[LDA] In2AlAs2Sb (Imm2), (100) surface, 8.5 Å film: computed energy gap = 0.8 eV
[HSE06@PBE] AlP, (110) film, about 10 Å thick: computed energy gap = 1.7 eV
[AM05] HgZnF4, (100) film, about 10 Å thick ({110} on the underlying tetragonal axes), with Br for the outermost F: computed energy gap = 0.0 eV
[r2SCAN] AgCoAl(110) slab (No. 107), slab thickness = 8.2 Å: computed energy gap = 0.0 eV